Computed values

When CaMg6La (space group P-6m2) is calculated with DFT-PBEsol, the density of states within about 0.2 eV of the Fermi level is 0.878 states/eV per atom, the shear modulus (Hill average) is 6.67 GPa, the Young's modulus (Hill average) is 18.77 GPa, the elastic constant C11 is 40.77 GPa, the elastic constant C12 is 38.27 GPa and the elastic constant C13 is 17.81 GPa.

We ran SevenNet-l3i5 (machine-learned potential) on AgTlGeBr6 (space group P312) and found that its volume is 34.4 Å³ per atom.

When Zn3BeTe4 (space group P-4m2) (+2.4% biaxial strain in the (100) plane) is calculated with DFT-PBEsol, the volume is 27.3 Å³ per atom.

When Sn3Ni2Cu4Sb3 (space group R32) (+3% biaxial strain in the (11-20) plane, other dimensions held) is calculated with DFT-PBEsol, the density of states within about 0.4 eV of the Fermi level is 0.431 states/eV per atom, the energy relative to the unstrained cell is 21.34 meV/atom and the mean in-plane stress, positive in tension is 5.824 GPa.

When Rb2I2BrCl (space group Cm) (+2.25% shear strain between [001] and [010]) is calculated with DFT-PBEsol (remark: without LO-TO splitting), the highest zone-center phonon is 186 cm⁻¹.

When Zn2CdMgS4 (space group P-42m) (+1% biaxial strain in the (001) plane) is calculated with DFT (LDA), the lowest optical phonon at the zone centre (negative if imaginary) is 67.73 cm⁻¹.

When CdCaNH (space group P63mc) is calculated with DFT-r2SCAN, the hole mass (harmonic mean over directions) is 0.928 m_e.

When ZnW2O4 (space group Fd-3m) (-1.5% biaxial strain in the (111) plane) is calculated with HISS, the calculated band gap is 0.00 eV.

We ran SevenNet-0+D3(BJ) (machine-learned potential) on arsenic oxychloride (space group P4/nmm) and found that its elastic constant C44 is 5.15 GPa and its Poisson's ratio (Hill average) is 0.297.

We ran DFT-r2SCAN on AlWNb (space group Imma) and found that its density is 10.17 g/cm³, its mean distance to the nearest neighbour is 2.733 Å, its lattice constant a is 5.161 Å, its lattice constant b is 5.174 Å, its lattice constant c is 7.429 Å and its mean distance from the W site to its 6 nearest neighbours is 2.597 Å.

We ran DD-RSH-CAM on GeAs2S4 (space group R-3m) and found that its calculated smallest direct gap is 0.993 eV.

We ran DFT (LDA) on Ga2InP2Sb (space group Imm2) (-2.25% uniaxial strain along [010]) and found that its volume is 23.6 Å³ per atom.